Simulation summary

With GGA-PBEsol, we obtain for Sc2NiGe (P21/m) a density ρ of 5.29 g/cm³, a ΔE vs. competing phases of 42 meV per atom and a N(EF) of 0.27 per eV per atom. Calculations on V3CP (Cmcm, orthorhombic) with GGA-PBEsol yield a density ρ of 5.92 g/cm³, a ΔE vs. competing phases of 2 meV per atom and a N(EF) of 0.72 per eV per atom. Calculations on KPd2In3 (Cmcm, orthorhombic) with r2SCAN+rVV10 yield a density ρ of 6.94 g/cm³, a ΔE vs. competing phases of 33 meV per atom, a cohesive energy (E_coh) of 3.39 eV per atom and a N(EF) of 0.41 per eV per atom. With r2SCAN meta-GGA, we obtain for Pr2BiN (P4/nmm, tetragonal) a density ρ of 7.76 g/cm³, a ΔE vs. competing phases of 2 meV per atom and a N(EF) of 0.12 per eV per atom. Calculations on SrNi3Ga2 (P6/mmm, hexagonal) with r2SCAN meta-GGA yield a density ρ of 7.14 g/cm³, a ΔE vs. competing phases of -4 meV per atom, a cohesive energy (E_coh) of 3.96 eV per atom and a N(EF) of 0.25 per eV per atom. Calculations on Sr4Pt3Ag (Pmm2) with r2SCAN meta-GGA yield a density ρ of 7.92 g/cm³, a ΔE vs. competing phases of 13 meV per atom, a cohesive energy (E_coh) of 4.13 eV per atom and a N(EF) of 0.27 per eV per atom. With r2SCAN meta-GGA, we obtain for Ca2LaCuF8 (I4/mmm, tetragonal) a density ρ of 4.31 g/cm³, a ΔE vs. competing phases of 138 meV per atom and a cohesive energy (E_coh) of 5.29 eV per atom. With r2SCAN meta-GGA, we obtain for KZnAs (P63/mmc, hexagonal) a density ρ of 3.79 g/cm³, a ΔE vs. competing phases of -103 meV per atom and a cohesive energy (E_coh) of 2.34 eV per atom. With r2SCAN+rVV10, we obtain for TaNi2Rh (I4/mmm, tetragonal) a density ρ of 13.05 g/cm³, a ΔE vs. competing phases of 47 meV per atom, a cohesive energy (E_coh) of 6.36 eV per atom and a N(EF) of 0.50 per eV per atom. Calculations on Nd4SbTe3 (Cmmm) with r2SCAN+rVV10 yield a density ρ of 7.04 g/cm³, a ΔE vs. competing phases of -1 meV per atom and a N(EF) of 0.50 per eV per atom. Calculations on Ge4Te3S (Pmn21, orthorhombic) with r2SCAN+rVV10 yield a density ρ of 5.68 g/cm³, a ΔE vs. competing phases of 73 meV per atom and a cohesive energy (E_coh) of 3.39 eV per atom. Calculations on ZrNb5C5 (C2/m, monoclinic) with r2SCAN meta-GGA yield a density ρ of 7.47 g/cm³, a ΔE vs. competing phases of 48 meV per atom, a cohesive energy (E_coh) of 7.60 eV per atom and a N(EF) of 0.33 per eV per atom. Calculations on MnPd2Ag (I4/mmm, tetragonal) with r2SCAN meta-GGA yield a density ρ of 10.05 g/cm³, a ΔE vs. competing phases of 45 meV per atom, a cohesive energy (E_coh) of 3.88 eV per atom and a N(EF) of 0.32 per eV per atom. Calculations on Y2Ag3 (I4/mmm, tetragonal) with r2SCAN meta-GGA yield a density ρ of 7.46 g/cm³, a ΔE vs. competing phases of 18 meV per atom and a N(EF) of 0.63 per eV per atom. Calculations on Mo3Re2C (P4132, cubic) with r2SCAN meta-GGA yield a density ρ of 13.59 g/cm³, a ΔE vs. competing phases of 82 meV per atom, a cohesive energy (E_coh) of 6.59 eV per atom and a N(EF) of 0.80 per eV per atom. With r2SCAN+rVV10, we obtain for SnS2 (tin disulfide) (Fdd2, orthorhombic) a density ρ of 3.33 g/cm³, a ΔE vs. competing phases of 122 meV per atom and a cohesive energy (E_coh) of 3.61 eV per atom. Measurements on SnS2 (P-3m1) find a cohesive energy of 3.49 eV per atom (heats of formation). Measurements on SnS2 (berndtite, P-3m1) find a density of 4.5 g/cm³ (synthetic). Calculations on HfBr (R-3m, rhombohedral) with r2SCAN+D4 yield a density ρ of 8.73 g/cm³, a ΔE vs. competing phases of -106 meV per atom and a N(EF) of 0.12 per eV per atom. With r2SCAN meta-GGA, we obtain for CdAlSbTe (Pmm2, orthorhombic) a density ρ of 5.01 g/cm³, a ΔE vs. competing phases of 67 meV per atom and a cohesive energy (E_coh) of 2.72 eV per atom. With r2SCAN meta-GGA, we obtain for Zr8C3O2 (C2/m, monoclinic) a density ρ of 6.61 g/cm³, a ΔE vs. competing phases of 76 meV per atom, a cohesive energy (E_coh) of 7.06 eV per atom and a N(EF) of 0.50 per eV per atom. With r2SCAN+rVV10, we obtain for Sr4BiAsO (I4mm, tetragonal) a density ρ of 5.23 g/cm³, a ΔE vs. competing phases of -1 meV per atom and a cohesive energy (E_coh) of 4.12 eV per atom. Calculations on LaSbTe (P4/nmm, tetragonal) with r2SCAN+rVV10 yield a density ρ of 6.92 g/cm³, a ΔE vs. competing phases of -91 meV per atom, a cohesive energy (E_coh) of 4.67 eV per atom and a N(EF) of 0.23 per eV per atom. Calculations on A15 W3Si (Pm-3n, cubic) with r2SCAN meta-GGA yield a density ρ of 16.22 g/cm³, a ΔE vs. competing phases of 64 meV per atom, a cohesive energy (E_coh) of 7.20 eV per atom and a N(EF) of 0.38 per eV per atom. In the lab, W3Si (Pm-3n) shows a density of 16.2 g/cm³ (X-ray). With r2SCAN+rVV10, we obtain for Sb2P3Te9 (P21/c, monoclinic) a density ρ of 5.44 g/cm³, a ΔE vs. competing phases of 99 meV per atom and a cohesive energy (E_coh) of 2.72 eV per atom. Calculations on Co3Ga (P63/mmc, hexagonal) with r2SCAN meta-GGA yield a density ρ of 8.99 g/cm³, a ΔE vs. competing phases of 82 meV per atom, a cohesive energy (E_coh) of 4.27 eV per atom and a N(EF) of 1.18 per eV per atom. With r2SCAN+U, we obtain for Sr3Fe2O5 (Immm, orthorhombic) a density ρ of 5.18 g/cm³ and a ΔE vs. competing phases of 15 meV per atom. Calculations on Cu2ZnSiTeS3 (Cm, monoclinic) with r2SCAN meta-GGA yield a density ρ of 4.65 g/cm³, a ΔE vs. competing phases of 50 meV per atom and a cohesive energy (E_coh) of 3.65 eV per atom. Calculations on RbNbB2O6 (Pmn21) with r2SCAN+rVV10 yield a density ρ of 3.57 g/cm³, a ΔE vs. competing phases of 10 meV per atom and a cohesive energy (E_coh) of 6.46 eV per atom. Calculations on Y6As5 (C2/m, monoclinic) with GGA-PBEsol yield a density ρ of 5.41 g/cm³, a ΔE vs. competing phases of 12 meV per atom and a N(EF) of 0.26 per eV per atom. With r2SCAN meta-GGA, we obtain for τ-Ti3Co20B6 a density ρ of 8.05 g/cm³, a ΔE vs. competing phases of 77 meV per atom, a cohesive energy (E_coh) of 5.29 eV per atom and a N(EF) of 0.58 per eV per atom. Calculations on B2 ruthenium monosilicide with r2SCAN meta-GGA yield a density ρ of 8.67 g/cm³, a ΔE vs. competing phases of 10 meV per atom, a cohesive energy (E_coh) of 6.13 eV per atom and a N(EF) of 0.12 per eV per atom. Experiment gives RuSi (Pm-3m) a density of 8.5 g/cm³ (β, B2). Calculations on MgHgZn2Te4 (I-42m, tetragonal) with r2SCAN+rVV10 yield a density ρ of 5.81 g/cm³, a ΔE vs. competing phases of 18 meV per atom and a cohesive energy (E_coh) of 2.54 eV per atom. With r2SCAN meta-GGA, we obtain for LuCuAsO (P4/nmm, tetragonal) a density ρ of 8.69 g/cm³, a ΔE vs. competing phases of 49 meV per atom, a cohesive energy (E_coh) of 5.33 eV per atom and a N(EF) of 0.35 per eV per atom.